Calculated properties

Q: What does DFT-r2SCAN give for IrGe [Pnma, #62]?
A: The crystallographic density D_x is 14.08 g cm⁻³, the crystal binding energy relative to isolated atoms is 5.84 eV/atom and the total density of states (TDOS) at E_F is 0.513 per eV per atom.